Calculated properties

O vacancy plus Cl close to the interface between Al2O3 and the cation-terminated (001) face of In0.5Ga0.5As, depth 0.1 Å in In0.5Ga0.5As from interface 1, upper cation-terminated In0.5Ga0.5As(001)/Al2O3 interface | HSE06 hybrid DFT (remark: one site in one model; shallow levels aren't counted; includes a wider rearrangement of the stack) | stable charge across the gap of In0.5Ga0.5As 1 e